gallium zinc oxide (amorphous, 1 Ga per 2 Zn), Zn atom (bonded to 3 O and 1 H; to 4 O without the defect; 1.68 Å from the defect) at interstitial H (charge -1; as H on metal; nearest metals Ga at 1.7 Å, Zn at 1.7 Å, Ga at 2.6 Å, Zn at 2.9 Å and Zn at 3.3 Å); r²SCAN (remark: not checked against measurements; a learned potential made the glass; usually not the lowest form at this charge; without the cell's charged background, about 0.2 eV higher per unit of positive charge; with the core hole its sign may differ); initial-state Zn 1s binding-energy shift (relative to its element's mean in the defect-free film) 0.40 eV; initial-state Zn 1s binding-energy shift (relative to the same atom without the defect) 0.81 eV
indium gallium oxide (amorphous, 3 In per 1 Ga), In atom (bonded to 5 O; to 6 O without the defect; 2.40 Å from the defect) at an O vacancy (charge +2; the missing O was bonded to 4 In; nearest metals In at 2.1 Å, In at 2.2 Å, In at 2.4 Å, In at 2.6 Å and In at 3.5 Å); r²SCAN (remark: not checked against measurements; a learned potential made the glass; the structure isn't a minimum in HSE06; without the cell's charged background, about 0.2 eV higher per unit of positive charge; with the core hole its sign may differ); initial-state In 1s binding-energy shift (relative to its element's mean in the defect-free film) -0.09 eV; initial-state In 1s binding-energy shift (relative to the same atom without the defect) -0.03 eV
W(110), with half a layer of O in threefold hollows (2×1), C atom (in C2H5; bonded to 2 H and C, and to 2 W of the surface) of the adsorbed product of the step ZnEt2 → ZnEt* + Et*, coverage 0.88 per nm²; PBEsol ΔSCF on r2SCAN+rVV10 geometries (remark: not checked against measurements; the product may have lower forms); core-level C 1s binding-energy shift (relative to C bonded to 3 H and C in gaseous ZnEt2, after adding the adsorbate-free surface's work function) -1.40 eV
alpha-SnO in P4/nmm, F on O's site next to a vacancy of O, charge +1, atom: O with 4 Sn at 2.15 to 2.26 Å, 2.7 Å from the defect; r²SCAN; Bader charge of O (ground state) -1.31 e; change in the Bader charge of O (from the perfect crystal) 0.01 e
HfO$_2$, tetragonal, S.G. P42/nmc, cation sites 6.25% Al and 6.25% Ta, lattice-matched to the polar phase's (001) plane under 0% biaxial strain, own minimum-energy orientation, cation disorder from a single Hf$_{28}$Al$_2$Ta$_2$O$_{64}$ SQS; r2SCAN+rVV10 (remark: this method missed its lab check; the tetragonal cell is distorted, and is tetragonal only on average); energy relative to the polar Pca21 film 33.0 meV per formula unit
interstitial K near the interface of SiO2 on Si3N4, 2.6 Å into the amorphous SiO2 from interface 2, bonded to 7 O at charge +1; HSE (remark: one site in one model; shallow levels aren't counted); stable charge across the gap of amorphous Si3N4 1 e
reaction Hf(NH3)CpCl2* → Hf(NH2)CpCl2* + H* on Hf/N-terminated HfN(100); RPBE//rev-vdW-DF2 (remark: the barrier may be too low, as DFT didn't follow the whole path); activation barrier from the adsorbed reactant 0.57 eV
BH$_3$* → BH$_2$* + H* on Mo(321) precovered with 3.6 N(CH$_3$)$_2$/nm², surface cell area 1.11 nm²; harmonic transition-state theory on rev-vdW-DF2 (remark: this method missed its lab check on clean surfaces' barriers; any barrier to entering the layer is left out); log10 of the reaction probability per collision from the gas (300 °C, if the layer doesn't block it) 0.0
Si(100)-2×1 saturated with one NH$_2$ and one H per dimer (NH$_2$ groups aligned on one side of the row), band of the Si-N stretch of NH2 bonded to Si (2 modes per cell) at the reacting site after the step N-H* + HfCl4 → N-HfCl3* + HCl, cell area 1.2 nm²; r2SCAN+rVV10 (remark: not checked against measurements; the product may have lower forms); infrared intensity (per cell, field normal to the surface) 6.0 km/mol
amorphous multicomponent oxide with In, Ga and Zn cations in a mole ratio of 5:1:6, random O atom, pristine structure; r2SCAN with a full core hole (remark: such values missed their lab check; a learned potential made the glass); centroid of the O K-edge absorption (over 528 to 548 eV, with 1 eV broadening, calibrated to ZnO's measured peak, mean over the 10 sites where it's bonded to 3 In and 1 Zn) 538.28 eV; centroid of the O K-edge absorption (over 528 to 548 eV, with 1 eV broadening, calibrated to ZnO's measured peak, mean over the 3 sites where it's bonded to 4 In) 538.34 eV; centroid of the O K-edge absorption (over 528 to 548 eV, with 1 eV broadening, calibrated to ZnO's measured peak, mean over the 5 sites where it's bonded to 1 In, 1 Ga and 2 Zn) 538.51 eV; centroid of the O K-edge absorption (over 528 to 548 eV, with 1 eV broadening, calibrated to ZnO's measured peak, mean over the 3 sites where it's bonded to 1 In and 2 Zn) 538.42 eV; centroid of the O K-edge absorption (over 528 to 548 eV, with 1 eV broadening, calibrated to ZnO's measured peak, mean over the 7 sites where it's bonded to 1 In and 3 Zn) 538.59 eV; centroid of the O K-edge absorption (over 528 to 548 eV, with 1 eV broadening, calibrated to ZnO's measured peak, mean over the 3 sites where it's bonded to 4 Zn) 538.64 eV
the gas-phase dissociation S(NHMe)(NEtMe) → S(NHMe) + NEtMe; ωB97M-V//ωB97X-D3(BJ) (remark: not checked against measurements); bond dissociation energy at 0 K 2.10 eV
bare RuO$_2$(110) surface, ordered monolayer of the phosphonic acid C18H39O3P (R-PO(OH)2 → RPO3H* + H*, R = octadecyl, H* on a surface anion); BEEF-vdW on rev-vdW-DF2 geometries (remark: not checked against measurements; r2SCAN+rVV10's magnetism here may be an artefact; a small difference, which magnifies errors; at one density or more, a proton has passed between the heads, so the equation gives their average form; at one density or more, without spin, though the layer may be magnetic); reaction energy per added molecule (on going from 2.55 to 3.40 per nm², negative if favourable) -1.6 eV
indium zinc oxide (amorphous, 1 In per 5 Zn), In atom (bonded to 6 O; 3.05 Å from the defect) at an O vacancy (charge +2; the missing O was bonded to 4 Zn; nearest metals Zn at 1.7 Å, Zn at 2.4 Å, Zn at 2.7 Å, Zn at 2.9 Å and In at 3.1 Å); HSE06 on r2SCAN geometries (remark: such values missed their lab check, which had only other elements; a learned potential made the glass; includes a lasting rearrangement of the glass); quadrupole coupling C_Q of ¹¹⁵In 124 MHz
formation of RhH(NH$_2$)$_2$(CO)$_3$ from RhH(CO)$_3$ and N$_2$H$_4$ by gas-phase oxidative addition; r2SCAN-D4//ωB97X-D3(BJ) (remark: the same calculation in ωB97M-V missed its lab check on activation energies; spin-contaminated); activation enthalpy at 298 K (from separated reactants, singlet path) 183.3 kJ/mol
amorphous Si$_3$N$_4$ with NH$_2$ and NH surface densities of 4.3 and 4.3 nm⁻², respectively, C atom (in a molecule with no bond to the surface; bonded to 2 H and 2 C; 1.5 Å above the adsorbate-free surface's top heavy atom) of intact adsorbed Ru(EtCp)2, θ = 0.86 nm⁻²; r2SCAN+rVV10 (remark: one small patch, and a learned potential made the glass; the surface is metastable, as it has a lower form); bond length C-H 1.10 Å; shortest bond length C-C 1.50 Å; longest bond length C-C 1.52 Å
La$_2$O$_3$(0001) (hexagonal, hydroxylated, 10.0 OH/nm²), surface O atom (bonded to 3 La, and to Al of the adsorbate; 0.7 Å below the adsorbate-free surface's top heavy atom) beside the adsorbed product of the step O-H* + AlEt3 → O-AlEt2* + C2H6, θ = 0.83 nm⁻²; r2SCAN on r2SCAN+rVV10 geometries (remark: one of several forms of this termination; the surface is metastable, as it has a lower form; the product may have lower forms); Bader charge of O (ground state) -1.52 e